* 3C-gallium(III) phosphide, tin substitutional on phosphorus (Sn$_\text{P}$), charge 0, spin 1/2, about C1 symmetry, nucleus: P with 4 Ga at 2.34 to 2.37 Å, 3.94 Å from the atom with the most spin: HSE net unpaired spin inside the atomic Voronoi polyhedron 0.048 electrons, local s-channel spin population (PAW-sphere projection) 0.002 electrons, PAW-sphere p spin population of the atom 0.027 electrons, integrated d spin density inside the atomic PAW sphere 0.002 electrons
* 4H-silicon carbide [P6$_{3}$mc], carbon-site vacancy complexed with a vanadium substitutional on silicon, 4H polytype, charge +2, spin 1/2, on the hexagonal site of C and the quasi-cubic site of Si, about Cs symmetry, nucleus: Si with 4 C at 1.88 to 1.91 Å, 3.31 Å from the atom with the most spin: HSE net unpaired spin inside the atomic Voronoi polyhedron 0.009 electrons, local s-channel spin population (PAW-sphere projection) 0.003 electrons, PAW-sphere p spin population of the atom 0.005 electrons
* diamond cubic silicon [Fd$\bar{3}$m], indium–carbon defect pair (In$_\text{Si}$–C$_\text{Si}$), charge 0, spin 1/2, about Cs symmetry, nucleus: Si with 3 Si at 2.33 to 2.35 Å and 1 In at 2.56 Å, 4.05 Å from the atom with the most spin: HSE (remark: the cell is far too small for this state) net unpaired spin inside the atomic Voronoi polyhedron 0.008 electrons, local s-channel spin population (PAW-sphere projection) -0.001 electrons, PAW-sphere p spin population of the atom 0.003 electrons, integrated d spin density inside the atomic PAW sphere 0.001 electrons
* hafnia [Pca2$_{1}$], hydrogen–carbon defect pair (H$_\text{i}$–C$_\text{O}$), charge 0, spin 1/2, on the O site with 3 Hf at a mean 2.10 Å, about C1 symmetry, nucleus: Hf with 6 O at 2.04 to 2.22 Å, 1 C at 2.29 Å and 1 H at 2.47 Å, 2.29 Å from the atom with the most spin: DD-PBE0 on HSE06 geometries (remark: this charge is never the stable one; the electron may be partly the host's own) net unpaired spin inside the atomic Voronoi polyhedron 0.068 electrons
* ZB gallium(III) arsenide, iridium interstitial (Ir$_\text{i}$), charge +2, spin 1/2, about Cs symmetry, nucleus: Ir with 4 As at 2.42 to 2.46 Å and 1 Ga at 2.43 Å, part of the defect and with the most spin: r2SCAN on HSE06 geometries net unpaired spin inside the atomic Voronoi polyhedron 0.448 electrons
* wurtzite AlN [P63mc], Ru on Al's site, charge -1, spin 1, about C3v symmetry, nucleus: Ru with 4 N at 2.11 to 2.13 Å, part of the defect and with the most spin: HSE (remark: the ground state is unsure) net unpaired spin inside the atomic Voronoi polyhedron 1.470 electrons, local s-channel spin population (PAW-sphere projection) 0.006 electrons, PAW-sphere p spin population of the atom 0.042 electrons, integrated d spin density inside the atomic PAW sphere 1.248 electrons
* zirconium orthosilicate [I4$_{1}$/amd], nitrogen–nitrogen defect pair (N$_\text{O}$–N$_\text{O}$), charge -1, spin 1/2, about C1 symmetry, nucleus: Si with 3 O at 1.62 to 1.63 Å and 1 N at 1.71 Å, 1.71 Å from the atom with the most spin: HSE (remark: this charge is never the stable one) net unpaired spin inside the atomic Voronoi polyhedron 0.013 electrons, local s-channel spin population (PAW-sphere projection) -0.003 electrons, PAW-sphere p spin population of the atom -0.003 electrons, integrated d spin density inside the atomic PAW sphere 0.009 electrons
* alpha-aluminum oxide [R$\bar{3}$c], yttrium–calcium defect pair (Y$_\text{Al}$–Ca$_\text{Al}$), charge 0, spin 1/2, about C1 symmetry, nucleus: Y with 8 O at 2.07 to 3.00 Å, part of the defect, 4.13 Å from the atom with the most spin: HSE net unpaired spin inside the atomic Voronoi polyhedron 0.011 electrons, local s-channel spin population (PAW-sphere projection) 0.002 electrons, PAW-sphere p spin population of the atom 0.018 electrons, integrated d spin density inside the atomic PAW sphere 0.012 electrons, atomic f spin population ρ$_{f}$ (PAW sphere) 0.004 electrons
* anatase titania [I4$_{1}$/amd], cobalt substitutional on titanium (Co$_\text{Ti}$), charge -1, spin 2, about Cs symmetry, nucleus: Ti with 6 O at 1.87 to 2.00 Å, 3.78 Å from the atom with the most spin: HSE net unpaired spin inside the atomic Voronoi polyhedron 0.017 electrons, local s-channel spin population (PAW-sphere projection) 0.001 electrons, PAW-sphere p spin population of the atom 0.002 electrons, integrated d spin density inside the atomic PAW sphere 0.017 electrons
* m-zirconium dioxide, hafnium–chlorine defect pair (Hf$_\text{Zr}$–Cl$_\text{O}$), charge 0, spin 1/2, on the O site with 3 Zr at a mean 2.09 Å, about C1 symmetry, nucleus: Zr with 7 O at 2.06 to 2.29 Å, 5.58 Å from the atom with the most spin: DD-PBE0 on HSE06 geometries net unpaired spin inside the atomic Voronoi polyhedron 0.004 electrons
* HfSiO4 [I41/amd], F on O's site next to F on O's site, charge +1, spin 1/2, about C2 symmetry, nucleus: Hf with 8 O at 2.11 to 2.31 Å, 5.52 Å from the atom with the most spin, mean of 2 alike: DD-PBE0 on HSE06 geometries (remark: this charge is never the stable one) net unpaired spin inside the atomic Voronoi polyhedron 0.001 electrons
* HfZrO4 [Pc], Y on Zr's site next to interstitial H, polar orthorhombic phase, Hf and Zr in alternate (001) planes, charge -1, spin 1/2, about C1 symmetry, nucleus: Zr with 7 O at 2.04 to 2.31 Å, 3.55 Å from the atom with the most spin: HSE (remark: this charge is never the stable one) net unpaired spin inside the atomic Voronoi polyhedron 0.009 electrons, local s-channel spin population (PAW-sphere projection) 0.002 electrons, integrated d spin density inside the atomic PAW sphere 0.007 electrons
* carbon [Fd$\bar{3}$m], substitutional technetium (Tc$_\text{C}$), charge +1, spin 1, about Td symmetry, nucleus: C with 4 C at 1.54 Å, 3.57 Å from the atom with the most spin, mean of 6 alike: r2SCAN on HSE06 geometries net unpaired spin inside the atomic Voronoi polyhedron 0.000 electrons
* wurtzite gallium(III) nitride, silicon–iron defect pair (Si$_\text{Ga}$–Fe$_\text{Ga}$), charge +1, spin 5/2, about C1 symmetry, nucleus: Fe with 4 N at 1.95 to 2.03 Å, part of the defect and with the most spin: DD-PBE0 on HSE06 geometries net unpaired spin inside the atomic Voronoi polyhedron 4.074 electrons
* beta-Ga2O3 [C2/m], In on Ga's site next to Zn on Ga's site, charge 0, spin 1/2, on the Ga site with 4 O at a mean 1.84 Å and the Ga site with 6 O at a mean 2.00 Å, about Cs symmetry, nucleus: Ga with 4 O at 1.83 to 1.87 Å, 4.44 Å from the atom with the most spin, mean of 2 alike: PBEsol on HSE06 geometries net unpaired spin inside the atomic Voronoi polyhedron 0.000 electrons
* A-lanthana, oxygen–hafnium defect pair (O$_\text{i}$–Hf$_\text{La}$), charge 0, spin 1/2, about Cs symmetry, nucleus: La with 7 O at 2.28 to 2.78 Å, 5.49 Å from the atom with the most spin: DD-PBE0 on HSE06 geometries (remark: this charge is never the stable one) net unpaired spin inside the atomic Voronoi polyhedron 0.001 electrons
* diamond-cubic Ge [Fd-3m], Co on Ge's site, at the measured lattice, charge 0, spin 1/2, about C3v symmetry, nucleus: Ge with 1 Co at 2.35 Å and 3 Ge at 2.45 Å, 2.35 Å from the atom with the most spin: r2SCAN on HSE06 geometries (remark: may be spin-contaminated) net unpaired spin inside the atomic Voronoi polyhedron 0.033 electrons
* zinc-blende SiGe [F-43m], Fe on Si's site, an ordered alloy, charge 0, spin 2, about C3v symmetry, nucleus: Si with 4 Ge at 2.38 to 2.41 Å, 3.96 Å from the atom with the most spin, mean of 6 alike: r2SCAN on HSE06 geometries (remark: a mean over unlike nuclei or directions) net unpaired spin inside the atomic Voronoi polyhedron 0.030 electrons
* beta-silicon nitride, bismuth substitutional on silicon (Bi$_\text{Si}$), charge 0, spin 1/2, about Cs symmetry, nucleus: Si with 4 N at 1.71 to 1.73 Å, 4.22 Å from the atom with the most spin, mean of 2 alike: DD-PBE0 on HSE06 geometries (remark: this charge is never the stable one) net unpaired spin inside the atomic Voronoi polyhedron 0.002 electrons
* sinoite (disilicon dinitride oxide), manganese substitutional on silicon (Mn$_\text{Si}$), charge +1, spin 1, about C1 symmetry, nucleus: Si with 1 O at 1.61 Å and 3 N at 1.71 to 1.76 Å, 3.0 Å from the atom with the most spin, mean of 2 alike: DD-PBE0 on HSE06 geometries net unpaired spin inside the atomic Voronoi polyhedron 0.007 electrons
* InGaZnO4 [P2/m], Re on Ga's site, Ga and Zn ordered in rows, charge +2, spin 1, about Cs symmetry, nucleus: Re with 5 O at 1.81 to 2.10 Å, part of the defect and with the most spin: DD-PBE0 on HSE06 geometries net unpaired spin inside the atomic Voronoi polyhedron 1.433 electrons
* zinc-blende InP [F-43m], Si on P's site, charge 0, spin 1/2, about Cs symmetry, nucleus: P with 4 In at 2.56 to 2.59 Å, 4.14 Å from the atom with the most spin, mean of 2 alike: r2SCAN on HSE06 geometries (remark: sensitive to the k-mesh) net unpaired spin inside the atomic Voronoi polyhedron 0.053 electrons
* bixbyite In2O3 [Ia-3], Sn on In's site next to Zn on In's site, charge +1, spin 1/2, on the In site with 6 O at a mean 2.19 Å and the In site with 6 O at a mean 2.19 Å, about C1 symmetry, nucleus: Sn with 6 O at 2.06 to 2.14 Å, part of the defect, 5.67 Å from the atom with the most spin: r2SCAN on HSE06 geometries (remark: a lower, rearranged state exists) net unpaired spin inside the atomic Voronoi polyhedron 0.000 electrons